First-principles data

When single gallium adatom on suspended monolayer PtSe2 (1T polytype) without defects is calculated with HSE06+rVV10 on r2SCAN+rVV10 geometries (remark: the same calculation in r2SCAN+rVV10 missed its lab check; may not be converged; at its deepest site the atom has taken the place of one Pt, which it pushed off), the binding strength at the deepest site, measured from the isolated atom (positive if bound) is 2.68 eV.
When the (C_Al–Ca_Al) defect complex in sapphire (Al2O3) (charge -1, spin 1/2, about C1 symmetry, nucleus: O with 1 C at 1.43 Å and 3 Al at 1.91 to 2.11 Å, 1.43 Å from the atom with the most spin) is calculated with DD-PBE0 on HSE06 geometries, the isotropic ¹⁷O hyperfine constant A_iso is -36.8 MHz, the A_dip(¹⁷O) (A∥ = A_iso + 2A_dip) is -10.3 MHz, the electric quadrupole interaction constant eQV_zz/h of O-17 is -7.60 MHz and the integrated spin magnetization in the atom's Voronoi volume is 0.051 electrons.
When the (In_Si–Fe_i) defect complex in Si-I (lowest-energy configuration for each charge state) is calculated with HSE, the relaxation volume in charge state 0 is 16.5 Å^3, the minimum dE_f/dε over defect orientations for biaxial tensile strain in the (001) plane, charge state 0 is -136 meV/%, the maximum dE_f/dε over defect orientations for biaxial tensile strain in the (001) plane, charge state 0 is -109 meV/%, the rate of change of the formation energy with uniaxial-stress tensile strain along [110], q = 0, lowest value over orientations is -64 meV/% and the strain sensitivity of the defect formation energy under [110] uniaxial tensile stress, signed maximum over orientations (q = 0) is -41 meV/%.
When the (Ca_Al–Zn_Al) defect complex in wurtzite AlN (lowest-energy configuration for each charge state) is calculated with DD-r2SCAN (remark: the spin is unsure; not checked against measurements), the (+1/0) CTL above the VBM is 0.93 eV, the d(E_T − E_V)/dp, +1/0 level is -2 meV/GPa and the pressure dependence of the (+1/0) level depth below E_C, d(E_C − E_T)/dP is 46 meV/GPa.